Calculated properties

We ran HSE06 on MgGa2SeSTe2 [P1, No. 1] and found that its E_f is -0.77 eV atom⁻¹. We ran PBEsol on MgSiO3 [C2/m, No. 12] and found that its E_f is -2.88 eV atom⁻¹. When MgSiO3 (I) is measured, the formation enthalpy is -1548.9 kJ/mol (298.15 K, HF solution calorimetry). We ran r2SCAN on In4P3Bi [P-43m, No. 215] and found that its E_f is -0.22 eV atom⁻¹. We ran PET-OMAD-S (machine-learned potential) on NbW3CN3 [P-6m2, No. 187] and found that its E_f is -0.61 eV atom⁻¹. We ran PET-OMAD-S (machine-learned potential) on In4Al3N6As [R3m, No. 160] and found that its E_f is -0.37 eV atom⁻¹. We ran r2SCAN+SOC on intermetallic Cu6ZnGa [P-6m2, No. 187] and found that its E_f is -0.09 eV atom⁻¹. When intermetallic Ni5Al2 [R-3m, No. 166] is calculated with HSE06, the E_f is -0.37 eV atom⁻¹. When intermetallic Nb2Pd3 [Immm, No. 71] is calculated with HSE06, the E_f is -0.44 eV atom⁻¹. We ran HSE06 on Pb4CGe3 [P-4m2, No. 115] and found that its E_f is 0.70 eV atom⁻¹. When the potassium thallium indium iodide K3Tl2InI6 [Cm, No. 8] is calculated with WC, the E_f is -1.34 eV atom⁻¹. We ran revTPSS on LuSi2NbO8 [I-4m2, No. 119] (remark: doubtful: it includes the strain energy of another functional's geometry) and found that its E_f is -2.95 eV atom⁻¹. We ran MACE-MPA-0 (machine-learned potential) on Ba7CaCd2 [P1] and found that its E_f is -0.11 eV atom⁻¹. We ran TM on Li2CrInO4 [C2/m] (remark: doubtful: it includes the strain energy of another functional's geometry) and found that its E_f is -1.95 eV atom⁻¹. We ran PET-OMAD-S (machine-learned potential) on intermetallic Mg5Ti3 [I4/mmm, No. 139] and found that its E_f is 0.23 eV atom⁻¹. When Sb2Te2O7 [C2/m, No. 12] is calculated with LDA, the E_f is -1.44 eV atom⁻¹. We ran revTPSS on MgZnSi [P-62m] and found that its E_f is 0.01 eV atom⁻¹. When the niobium rhodium germanide NbRhGe [F-43m, No. 216] is calculated with r2SCAN, the E_f is -0.67 eV atom⁻¹. When Sr6Sb2AsBr3 [C2/m, No. 12] is calculated with LDA (remark: doubtful: it includes the strain energy of another functional's geometry), the E_f is -1.63 eV atom⁻¹. We ran MACE-MPA-0+D3(BJ) (machine-learned potential) on YGeNO2 [Imma, No. 74] and found that its E_f is -1.99 eV atom⁻¹. We ran PET-OMat-S (machine-learned potential) on Al4PAs3 [P3m1] and found that its E_f is -0.51 eV atom⁻¹. When intermetallic HfPtAg2 [I4/mmm, No. 139] is calculated with PBEsol, the E_f is -0.41 eV atom⁻¹. When intermetallic Pd2Al3Sn [Pn-3m, No. 224] is calculated with PET-OMAD-S (machine-learned potential), the E_f is -0.55 eV atom⁻¹. We ran r2SCAN+rVV10 on Cs2SrMnI5Br [I4mm] and found that its E_f is -1.84 eV atom⁻¹. When Rh3CuAl4 [P4/mmm] is calculated with LAK (remark: doubtful: it includes the strain energy of another functional's geometry), the E_f is -0.89 eV atom⁻¹.